Task: estimate the r²SCAN with HSE06 band edges result for V3Rh on AlP(110) (remark: this method failed its lab check).
Answer: Schottky barrier Φ_n 0.74 eV and Schottky barrier Φ_p 1.52 eV